| Crystal | System | Theory | Remark | Log10 of the uptake rate on O-covered Ru over that on SiO2 (150 °C) | Log10 of the uptake rate on O-covered Ru over that on SiO2 (250 °C) | Log10 of the uptake rate on O-covered Ru over that on SiO2 (350 °C) |
|---|---|---|---|---|---|---|
| Ru(0001), with a quarter layer of O in hcp hollows (2×2) versus amorphous SiO2 with 4.1 OH per nm² | initial uptake of tetrakis(ethylmethylamido)hafnium with no inhibitor, precursor partial pressure 10 Pa | transition-state theory on optB88-vdW//r²SCAN+rVV10 (no better than guessing on published processes) | r2SCAN+rVV10 missed its lab check on sticking probabilities; first steps on ideal surfaces, not a film's selectivity; one patch of a glass that a learned potential made; the slab has a lower form; this approach missed its lab check on selectivity; uptake on O-covered Ru may be too high; uptake on SiO2 may be too high | 0.0 | 0.0 | 0.0 |